Simulation summary

Within PBE, CrPTa (Pnma) is found to have an E_f of -0.68 eV per atom.
Within SevenNet-l3i5+D3(BJ) (machine-learned potential), wolframite-type scandium tantalate is found to have a mean atomic volume of 11.8 Å³ per atom.
Within LDA, GeF2 (P42/mnm) (remark: doubtful: it includes the strain energy of another functional's geometry) is found to have a ΔE relative to P212121 of 144.3 meV per atom.
BST50 (BaSrTi₂O₆) (P4/mmm) ([110]–[001] shear strain: +6.75%) was studied in PBE (remark: doubtful), where its hole effective mass (harmonic mean over directions) equals 1.181 m_e.